Computed values

According to r²SCAN+rVV10, BiCaNa (Pnma) has a net magnetic moment μ of 0.0 μB/atom. According to r²SCAN+U, FeNa$_{4}$OF$_{4}$ (P$\bar{1}$) has a net magnetic moment μ of 0.0 μB/atom. At the DFT (r2SCAN) level, GdAu2Zn (Fm-3m) shows a net magnetic moment μ of 1.8 μB/atom. At the r²SCAN+rVV10 level, FeAgTl$_{2}$F$_{6}$ (Fm$\bar{3}$m) shows a net magnetic moment μ of 0.0 μB/atom.